Simulation summary

| Formula | Symmetry | Case | Theory | Remark | Result |
|---|---|---|---|---|---|
| Au2AgIn | I-4m2 | - | DFT (LDA) | - | average DOS within approximately ±0.2 eV of the Fermi level 0.294 states/eV per atom; mean Fermi velocity ⟨vF⟩ 10.79 10⁵ m/s |
| rhombohedral NiSrGe₂ | R3̄m | (112̄0) facet, 6.0 Å film | DFT-r2SCAN | doubtful | average DOS within approximately ±0.2 eV of the Fermi level 0.540 states/eV per atom |
| monoclinic SnAg₂Pd₃ | P2/m | (001) facet, 6.9 Å film | DFT-PBEsol | - | average DOS within approximately ±0.2 eV of the Fermi level 0.317 states/eV per atom |
| hcp Ca | - | (0001) facet, 16.0 Å film | r²SCAN+D4 | - | average DOS within approximately ±0.2 eV of the Fermi level 1.260 states/eV per atom |
| monoclinic Sn₂Pt | P2₁/c | (100) facet, 12.1 Å film | DFT-HSE06 | - | average DOS within approximately ±0.2 eV of the Fermi level 0.390 states/eV per atom |
| CaPdIn2 | - | (001) film, about 8 Å thick | vdW-DF-cx | - | average DOS within approximately ±0.2 eV of the Fermi level 0.700 states/eV per atom |
| Ba8Mg | I4/mmm | (110) surface, 10.1 Å film | DFT-r2SCAN | - | average DOS within approximately ±0.2 eV of the Fermi level 1.800 states/eV per atom |
| tetragonal AuZr₂Ge₂ | P4/mbm | (100) facet, 3.4 Å film | DFT-r2SCAN | - | average DOS within approximately ±0.2 eV of the Fermi level 0.780 states/eV per atom |
| cubic PtSnGe | F4̄3m | (110) facet, 4.4 Å film | DFT-r2SCAN | - | average DOS within approximately ±0.2 eV of the Fermi level 0.408 states/eV per atom |
| tetragonal Y₂MgS₃ | I4/mmm | (110) facet, 10.7 Å film | DFT-HSE06 | - | average DOS within approximately ±0.2 eV of the Fermi level 0.291 states/eV per atom |
| Nb₄SiBi₂ | - | thin (100)-oriented layer, about 10 Å thick (on the ordered crystal's own axes), with Ti for the outermost Nb | DFT-PBEsol | - | average DOS within approximately ±0.2 eV of the Fermi level 0.770 states/eV per atom |
| tetragonal Fe₄YAs₂ | P4₂/mnm | (100) facet, 3.6 Å film | MS-PBEl | - | average DOS within approximately ±0.2 eV of the Fermi level 0.573 states/eV per atom; spin polarization P close to the Fermi level -0.07 %; maximum local spin moment 2.627 Bohr magnetons |
| orthorhombic CoFe₂Mn₃ | Cmm2 | (010) facet, 7.9 Å film | DFT-r2SCAN | - | average DOS within approximately ±0.2 eV of the Fermi level 0.623 states/eV per atom; spin polarization P close to the Fermi level -50.03 %; maximum local spin moment 4.091 Bohr magnetons |
| Ti2NbIn | Fm-3m | (110) surface, 6.9 Å film | DFT (LDA) | - | average DOS within approximately ±0.2 eV of the Fermi level 1.542 states/eV per atom |
| monoclinic VZrSe₄ | P2/m | nanosheet, 2 layers | HSE06+D3(BJ) | doubtful: the cells may be in different spin or electronic states, so their differences needn't come from the stated change | average DOS within approximately ±0.2 eV of the Fermi level 0.193 states/eV per atom; spin polarization P close to the Fermi level 45.60 %; maximum local spin moment 1.644 Bohr magnetons |
| La3In2Ga2 | C2/m | (010) surface, 10.4 Å film | optPBE-vdW | - | average DOS within approximately ±0.2 eV of the Fermi level 1.011 states/eV per atom |